PBEsol + Landauer transport predicts that the Co-decorated (11-21)[1-100] symmetric tilt grain boundary in hcp Ru (Ru-site substitution, solute areal density 1.19 nm⁻²) (remark: the same calculation in r2SCAN missed its lab check on pure metals' clean boundaries; what a magnetic solute adds depends strongly on the functional; the functionals differ on the solute's moment; may not be converged) has a change in specific resistance relative to the clean grain boundary of 0.024 fΩ m², an AR of 0.422 fΩ m², an average electron reflection coefficient of 39.7 % and an area-normalized Landauer conductance of 0.9411 ×10¹⁵ S/m².
ωB97M-V//ωB97X-D3(BJ) predicts that the gas-phase dissociative electron attachment e⁻ + As(NH2)2 → As(NH2)⁻ + NH2 (remark: not checked against measurements) has a 0 K thermochemical threshold energy of 2.13 eV.
transition-state theory on r2SCAN+rVV10 gives the etch step CF4(g) → CF3 (on 1 Ni) + F (on 1 Si) (CF4 breaking its C-F bond) on pristine NiSi(010) (Pnma, b < a, c) (1.13 nm² supercell) (remark: not checked against measurements; the surface is metastable, as it has a lower form) a log10 of the reaction rate per free site (s⁻¹) from the gas at 1 Torr and 25 °C of -13.9, a log10 of the reaction rate per free site (s⁻¹) from the gas at 1 Torr and 250 °C of -6.6, a log10 of the reaction rate per free site (s⁻¹) from the gas at 1 Torr and 600 °C of -2.5, a log10 k (k in s⁻¹) at 25 °C, starting from the adsorbed state of -6.7 and a log10 k (k in s⁻¹) at 250 °C, starting from the adsorbed state of 1.5.
optB88-vdW//r2SCAN+rVV10 gives the reaction [C2H3O2]* + WCl5 → Cl* + [C2H3O2]WCl4* at a full inhibitor layer of acetic acid (bound by AcOH → C2H3O2* + ½ H2; 5.6 per nm²) on clean (100) surface of TiN (surface cell area 1.78 nm²) (remark: not checked against measurements; an unconfirmed saddle) a ΔETS (vs. separated reactants) of -0.47 eV.
harmonic transition-state theory on r2SCAN+rVV10//rev-vdW-DF2 gives the reaction HCOOH* → CHOH* + O* on Mo(110) precovered with 5.3 Cl per nm² (1.12 nm² cell) (remark: the same calculation in rev-vdW-DF2 missed its lab check on clean surfaces' barriers; the barrier may be too high, as the path starts above the reactants' lowest state; the layer rearranges into a higher form than its reference, and a lower one may exist) a common logarithm of the rate constant of the back reaction in s⁻¹ per site, at 300 °C and unit coverages of -0.8.
r²SCAN predicts that monoclinic P21/c HfO2 with 6.25% cation-site Gd doping and 1.56% of O sites vacant for charge compensation (Hf30Gd2O63 SQS supercell, one configuration, matched to the polar phase's (001) plane at -3% biaxial strain, own lowest-energy orientation) (remark: not checked against measurements) has an εr^S (static, mean) of 16.7, a static permittivity normal to the film at fixed strain, with its long axis along the film's normal and its twofold axis in the film's plane of 14.7, an average high-frequency dielectric constant ε∞ of 4.53, a smallest principal static relative permittivity, strain-clamped of 14.3, an intermediate principal component of the static permittivity tensor (clamped) of 17.4 and a maximum principal static dielectric constant, strain-clamped of 18.3.
HSE06 on r2SCAN geometries predicts that an O atom (bonded to 2 In and 1 Zn; 3.82 Å from the defect) at interstitial H (charge -1; as H on metal; nearest metals In at 1.9 Å, In at 1.9 Å, In at 3.1 Å, Zn at 3.1 Å and Zn at 3.2 Å) in amorphous In-Zn-O with In:Zn = 1:2 (remark: such values missed their lab check; a learned potential made the glass; usually not the lowest form at this charge; the sign means little, as η is near 1) has a ¹⁷O quadrupole coupling C_Q (eQV_zz/h) of -5.05 MHz.
r2SCAN molecular dynamics gives a recoiling O atom in HfO2 (monoclinic baddeleyite structure, axes a < b < c, β = 99°, bonded to 4 Hf, 192-atom cell at 0 K, kicked about 3° off [010], 48° from pointing at a bonded neighbour, on a line that passes 0.4 Å from the O atom 2.7 Å ahead, one trajectory after a recoil of 24.8 eV) (remark: may be off, as a trajectory didn't conserve energy well) a primary knock-on atom (PKA) kinetic energy Ek at a simulation time of 2.6 fs of 23.37 eV, a primary knock-on atom (PKA) kinetic energy Ek at a simulation time of 3.91 fs of 21.63 eV, a primary knock-on atom (PKA) kinetic energy Ek at a simulation time of 5.92 fs of 17.91 eV, a primary knock-on atom (PKA) kinetic energy Ek at a simulation time of 8.84 fs of 12.37 eV, a primary knock-on atom (PKA) kinetic energy Ek at a simulation time of 12.27 fs of 8.84 eV and a primary knock-on atom (PKA) kinetic energy Ek at a simulation time of 18.71 fs of 4.58 eV.
r2SCAN-D4//ωB97X-D3(BJ) predicts that the ion-pair process e⁻ + HCNH → [NH]⁻ + [CH]⁺ + e⁻ (gas phase) (parent molecule: iminomethyl radical) (remark: not checked against measurements) has a 0 K thermochemical threshold energy of 17.78 eV.
ωB97M-V//ωB97X-D3(BJ) gives the gas-phase dissociation SnH3(SMe)⁻ → SnH3⁻ + SMe (remark: not checked against measurements) a dissociation energy at 0 K of 1.20 eV.
HSE06 on r2SCAN geometries predicts that an O atom (bonded to 2 In and 2 Zn; 3.03 Å from the defect) at an O vacancy (charge +2; the missing O was bonded to 2 In, 1 Ga and 1 Zn; nearest metals In at 2.3 Å, In at 2.3 Å, Zn at 2.5 Å, Ga at 2.9 Å and In at 3.3 Å) in amorphous In-Ga-Zn oxide (In:Ga:Zn = 5:1:3) (remark: such values missed their lab check; a learned potential made the glass; the structure isn't a minimum in HSE06; includes a lasting rearrangement of the glass) has a ¹⁷O quadrupole coupling C_Q (eQV_zz/h) of 2.06 MHz.
ωB97M-V/SMD//B3LYP-D4 predicts that Zn-O bond cleavage in Zn(OH)(H2O)2-OZn(OH)(H2O)2 (a cluster model for In, Ga, Zn or Sn oxides such as IGZO or ITO) by aqueous HCl (1 M pre-complexed etchant, +3 explicit H2O, new metal-ligand bond forms first) (remark: this method missed its lab check; includes the metal's uptake of water; the metal may hold too few waters; forms with a further bridge, which can be much lower, were left out) has a ΔE_elec of the reactant complex vs. separated reactants of -134.1 kJ mol⁻¹, an electronic energy of the first transition state relative to the separated reactants (Zn-Cl forms and Zn-O breaks) of -120.1 kJ/mol, an electronic energy, with respect to the isolated reactants, of the intermediate with the bond unbroken and a new group other than H2O bound to the metal centre of -164.0 kJ mol⁻¹, an electronic energy of the second transition state relative to the separated reactants (Zn-O forms and Zn-O breaks) of -112.7 kJ/mol and an electronic energy of the product complex relative to the isolated reactants of -143.1 kJ mol⁻¹.
scalar-relativistic r2SCAN predicts that an isolated Fe⁰–Rh⁰ atom pair (most stable electronic state found, E = 0 for the dissociated atoms) (remark: not checked against measurements) has an interaction energy at a separation of 2 Å of -2.809 eV.
rev-vdW-DF2//r2SCAN+rVV10 gives the reaction MoO2Cl2 → MoO2Cl* + Cl* at a full inhibitor layer of acetylacetone (enol) (bound by Hacac → C5H7O2* + ½ H2; 2.7 per nm²) on W(110) (clean surface) (surface cell area 1.48 nm²) (remark: not checked against measurements; the top may be a constrained point on the way into the layer) a ΔETS (vs. separated reactants) of 0.36 eV.
r²SCAN gives an In atom (with a share of the trapped electrons; neighbours O at 2.09, 2.25, 2.35, 2.40, 2.42 and 2.46 Å; nearest metal In at 2.90 Å; 6.41 Å from the defect) at interstitial H (charge -1; as a hydroxyl; nearest metals Ga at 2.3 Å, In at 2.6 Å, Ga at 2.7 Å, In at 3.0 Å and Ga at 3.5 Å) in amorphous In-Ga-O with In:Ga = 2:1 (remark: a learned potential made the glass; it may ionize in a larger cell; metals trap two of the electrons, and in HSE06 such forms are almost never as stable as charge +1; includes a lasting rearrangement of the glass) a change in s-orbital occupation in the atomic sphere relative to the same atom in the defect-free structure of 0.07.
transition-state theory on rev-vdW-DF2//r2SCAN+rVV10 gives the reaction O-Sn(NMe2)3* + H2O + H2O → O-Sn(NMe2)2(OH)* + HNMe2 + H2O (co-reactant's ligand exchange; following O-H* + Sn(NMe2)4 → O-Sn(NMe2)3* + HNMe2; the grafted Sn is bonded to one O of the surface) on α-cristobalite SiO2(101) terminated by 4.9 non-geminal single silanol groups per nm² (1.63 nm² supercell) (remark: r2SCAN+rVV10 missed its lab check on barriers; the products lie above the transition state) a log10 k (s⁻¹) for barrier crossing from the adsorbed state, 100 °C of 10.9, a log10 k (s⁻¹) for barrier crossing from the adsorbed state, 200 °C of 11.0, a log10 k (s⁻¹) for barrier crossing from the adsorbed state, 300 °C of 11.1 and a log10 k (s⁻¹) for barrier crossing from the adsorbed state, 400 °C of 11.2.